Calculated properties

compound; space group; case; method; remark; result; experiment
ZnSiN2; P3m1; -; PBEsol; doubtful; "⟨ε_∞⟩ 5.908; isotropically averaged refractive index n(λ → ∞) 2.431"; ZnSiN2 (Pna21): refractive index 2.179 (film, at 676.4 nm, in the basal plane, TE min guided mode, assumed to be n_x)
Rb2Ba2AsSb; P4mm; -; PBEsol; doubtful; "⟨ε_∞⟩ 6.870; isotropically averaged refractive index n(λ → ∞) 2.621"; -
orthorhombic NbKO3; Amm2; (010) plane strained biaxially by +1.6%, remaining dimensions unchanged; LDA; -; "⟨ε_∞⟩ 5.258; isotropically averaged refractive index n(λ → ∞) 2.293"; unstrained NbKO3 (Amm2): electronic permittivity 4.69, refractive index 2.3
Ag2PbSnCl6; R3; -; LDA; doubtful; "⟨ε_∞⟩ 4.521; isotropically averaged refractive index n(λ → ∞) 2.126; linear birefringence (e-ray index minus o-ray index) -0.067"; -
tetragonal Rb2SeCl4Br2; I4/mmm; -; EV93; -; "⟨ε_∞⟩ 3.508; isotropically averaged refractive index n(λ → ∞) 1.873; linear birefringence (e-ray index minus o-ray index) 0.130"; -
rhombohedral BiSr2SbO6; R-3; under 2 GPa; EV93; -; "⟨ε_∞⟩ 4.688; isotropically averaged refractive index n(λ → ∞) 2.165; linear birefringence (e-ray index minus o-ray index) -0.090"; -
Na2LiVS2Se2; P2; -; PBEsol; -; "⟨ε_∞⟩ 2.822; isotropically averaged refractive index n(λ → ∞) 1.680"; -
orthorhombic Al4NP2As; Pmm2; -; PBEsol; doubtful; "⟨ε_∞⟩ 9.048; isotropically averaged refractive index n(λ → ∞) 3.008"; -
tetragonal MgRbH2F; P4/mmm; -; PBEsol+D3(BJ)-ATM; -; "⟨ε_∞⟩ 3.163; isotropically averaged refractive index n(λ → ∞) 1.778; linear birefringence (e-ray index minus o-ray index) -0.092"; -
tetragonal CdAg2SiS4; I-42m; -; PBEsol; doubtful; "⟨ε_∞⟩ 6.997; mean κ_lat (T = 300 K) 0.801 W/(m·K); κ_ph(300 K) perpendicular to the c axis 0.829 W/(m·K); average κ_L at 300 K (isotopically pure) 0.803 W/(m·K); isotropically averaged refractive index n(λ → ∞) 2.645"; -
Fr2CaCl4; I4/mmm; -; r²SCAN; doubtful: two programs disagree under PBEsol; "⟨ε_∞⟩ 2.542; isotropically averaged refractive index n(λ → ∞) 1.595; linear birefringence (e-ray index minus o-ray index) -0.001"; -
monoclinic SbInSe3; P21/m; -; PBEsol; doubtful; "⟨ε_∞⟩ 16.73; isotropically averaged refractive index n(λ → ∞) 4.091"; -
Ta2O5; Pmmn; +4.5% biaxial strain in the (001) plane; r2SCAN+D3(BJ); -; "⟨ε_∞⟩ 4.958; isotropically averaged refractive index n(λ → ∞) 2.227"; unstrained Ta2O5 (phase not stated): electronic permittivity 4.8, refractive index 2.28 (at 400 nm)
monoclinic AlSrSiP3; P21; -; r²SCAN; -; "⟨ε_∞⟩ 7.983; isotropically averaged refractive index n(λ → ∞) 2.825"; -
BaSr3Mg2Sb3As; Cm; -; PBEsol; doubtful; "⟨ε_∞⟩ 10.09; isotropically averaged refractive index n(λ → ∞) 3.176"; -
Ag4Cl3Br; Pm-3m; -; PBEsol; -; "⟨ε_∞⟩ 5.759; isotropically averaged refractive index n(λ → ∞) 2.400; linear birefringence (e-ray index minus o-ray index) 0.000"; -
rhombohedral LaNaSe2; R-3m; -; r2SCAN+D3(BJ)-ATM; -; "⟨ε_∞⟩ 5.302; isotropically averaged refractive index n(λ → ∞) 2.303; linear birefringence (e-ray index minus o-ray index) -0.265"; -
monoclinic LiCsTeBr4Cl2; C2; -; PBEsol; -; "⟨ε_∞⟩ 3.478; isotropically averaged refractive index n(λ → ∞) 1.865"; -
RuAsP; Pmn21; -; PBEsol; doubtful; "⟨ε_∞⟩ 21.10; isotropically averaged refractive index n(λ → ∞) 4.593"; -
monoclinic AgCNS; -; -; BLYP; -; "⟨ε_∞⟩ 4.803; isotropically averaged refractive index n(λ → ∞) 2.192"; -
Cs2AgRhCl6; P-3m1; +2% biaxial strain in the (10-10) plane; AM05; -; "⟨ε_∞⟩ 3.210; isotropically averaged refractive index n(λ → ∞) 1.792"; -
cubic Mg2GeO4; Fd-3m; -; HLE16; -; "⟨ε_∞⟩ 2.903; isotropically averaged refractive index n(λ → ∞) 1.704; linear birefringence (e-ray index minus o-ray index) 0.000"; refractive index 1.768 (spinel, at 589 nm)
orthorhombic ordered CsNa0.5Li0.5Te0.75Se0.25; Fmm2; -; r2SCAN+D3(BJ); -; "⟨ε_∞⟩ 4.018; isotropically averaged refractive index n(λ → ∞) 2.004"; -
trigonal TlScGeBr6; P312; using the ScTlGeCl6 cell parameters; r²SCAN; -; "⟨ε_∞⟩ 4.862; isotropically averaged refractive index n(λ → ∞) 2.205"; -